Computed values

amorphous InGaZnO₄ surface at a coverage of 6.9 OH per nm², surface In atom (bonded to 4 O, and to 2 F of the adsorbate; 1.3 Å below the adsorbate-free surface's top heavy atom) beside reacted MoF6 (turned into F6MoO (with O from the slab, on In and Zn)), surface concentration Γ = 0.86 nm⁻² by PBEsol ΔSCF on r2SCAN+rVV10 geometries (remark: its lab check passed, but had no case like this; one small patch, and a learned potential made the glass; the surface is metastable, as it has a lower form; other products may be lower) -> In 3d5/2 core-level shift with respect to the substrate line 0.84 eV